stannic oxide (Pnma), lattice fixed to that of TiO2; DFT-r2SCAN (remark: without LO-TO splitting); top zone-centre optical mode 846 1/cm [lab value: unstrained SnO2 (rutile, P42/mnm): highest zone-centre phonon 782 cm⁻¹ (single crystal, B2g)]
InSbGeSe4 (R3m); r2SCAN+rVV10 (remark: without LO-TO splitting); top zone-centre optical mode 211 1/cm
YNi3Cu2 (P6/mmm), under biaxial strain of +0.75% in the (0001) plane; DFT-PBEsol (remark: without LO-TO splitting); top zone-centre optical mode 320 1/cm
Zr2AgGa (P4/mmm); PET-MAD-S 1.6 (machine-learned potential) (remark: without LO-TO splitting); top zone-centre optical mode 209 1/cm